At the PBEsol level, the point defect Au_Zn in MoZn6 (Fm-3m) (1 in 24) shows a substitution energy of 0.31 eV. According to PBEsol, the point defect As_Si (6-fold site) in Pt2Si3 (P63/mmc) (1 in 24) has a substitution energy of 0.61 eV. At the r2SCAN level, Ta substituting for Sc in ScNi2Cu4 (I4/mmm) (1 in 4) shows a substitution energy of 1.85 eV. At the PBEsol level, the point defect Zr_W in HfNb3WC5 (R3m) (1 in 4) shows a substitution energy of -2.46 eV. According to HSE06, the point defect S_Cl (4-fold site) in RbLiCl2 (Cmcm) (1 in 24) has a substitution energy of 3.14 eV. At the PBEsol level, Ti substituting for V (4-fold site) in V3C2 (Cmcm) (1 in 18) shows a substitution energy of -0.07 eV. At the PBEsol level, the point defect Si_C in MgTi2C (R-3m) (1 in 7) shows a substitution energy of 2.71 eV. According to HSE06, the point defect Te_Se (site 2 of 4) in MgCd5Se6 (R3) (1 in 12) (remark: doubtful: it includes the strain energy of another functional's geometry) has a substitution energy of 0.48 eV. According to r2SCAN+rVV10, Au substituting for Cd in CdSiP2 (I-42d) (1 in 10) has a substitution energy of 1.09 eV. According to PBEsol, the point defect Ba_Sr (15-fold site) in Sr3Ir2Ga4 (C2/m) (1 in 12) has a substitution energy of 0.33 eV. At the PBEsol level, Ga substituting for Co in CoPdGe4 (R-3m) (1 in 4) shows a substitution energy of 1.40 eV. At the PBEsol level, the point defect Bi_Sn in Pb2SnSe2Te (P3m1) (1 in 4) shows a substitution energy of 0.58 eV. At the MACE-MPA-0 (machine-learned potential) level, the point defect Si_P (site 2 of 2) in Al7P2As3Sb2 (R3m) (1 in 8) shows a substitution energy of 1.63 eV. According to r2SCAN, Ag substituting for Cu (4-fold site) in Ca2MgCu3As4 (C222) (1 in 9) has a substitution energy of -0.03 eV. According to PBEsol, Ni substituting for Fe in Sr3Fe2GaO9 (P-3m1) (1 in 6) has a substitution energy of 2.19 eV. According to PET-OMat-S (machine-learned potential), Br substituting for Cl in EuBi2O4Cl (P4/mmm) (1 in 4) has a substitution energy of 0.41 eV. At the PET-OMat-S (machine-learned potential) level, the point defect Y_Sc in ScRhGe (Pnma) (1 in 8) shows a substitution energy of 0.09 eV. At the AM05 level, the point defect Cd_Ge in germanium(IV) sulfide (GeS2) (I-42d) (1 in 10) (remark: doubtful: it includes the strain energy of another functional's geometry) shows a substitution energy of 2.13 eV. According to HSE06, S substituting for O (site 4 of 6) in RbMnO2 (P-1) (1 in 12) (remark: not the ground state) has a substitution energy of 1.96 eV. According to r2SCAN, the point defect B_C (site 6 of 6) in Ge3Si5C6 (P1) (1 in 12) (remark: doubtful) has a substitution energy of -0.38 eV. According to r2SCAN, the point defect Pd_Pt in MgPt2Zn2Ga2 (R-3m) (1 in 8) has a substitution energy of 0.52 eV. At the BEEF-vdW level, the point defect Cd_Ca in Ca3TlN (Pm-3m) (1 in 24) (remark: doubtful) shows a substitution energy of 1.20 eV. According to OFR2, the point defect Ga_Co in Nb2Fe3Co (R-3m) (1 in 4) (remark: doubtful: it includes the strain energy of another functional's geometry) has a substitution energy of -0.90 eV. At the PBEsol level, the point defect Zn_Au in NaAuGe (Imm2) (1 in 8) shows a substitution energy of 0.40 eV. At the PBEsol level, the point defect As_Au in body-centered cubic gold (1 in 32) shows a substitution energy of 0.65 eV. According to PET-OMat-S (machine-learned potential), the point defect In_Mg in MgPtAgGa (F-43m) (1 in 8) has a substitution energy of 1.04 eV. According to r2SCAN, the point defect Sn_Al (site 1 of 3) in Hf2CoAl8 (Cmmm) (1 in 24) has a substitution energy of 1.13 eV. At the PBEsol level, the point defect Na_Sr in Sr2VPO7 (Cm) (1 in 6) shows a substitution energy of 5.16 eV. According to SOGGA, B substituting for C (site 3 of 3) in Hf3Zr2C3N2 (Cm) (1 in 9) has a substitution energy of 1.08 eV. At the r2SCAN+SOC level, the point defect Pb_Sn (site 1 of 2) in LaRh4Sn6 (I-42m) (1 in 18) (remark: doubtful: it includes the strain energy of another functional's geometry) shows a substitution energy of 0.64 eV. According to r2SCAN+D3(BJ), P substituting for O (site 1 of 2) in MoO2 (R3m) (1 in 24) has a substitution energy of 3.97 eV. According to MACE-MPA-0 (machine-learned potential), Cu substituting for Hg in Hg2Zn5Se7 (Imm2) (1 in 4) has a substitution energy of 0.05 eV.